First-principles data

[CCSD(T)//ωB97X-D3(BJ)] electron-attachment-induced fragmentation of vapor-phase SiFBr2I into SiFBr2⁻ and neutral I (remark: not checked against measurements): thermochemical threshold energy at 0 K = 0.10 eV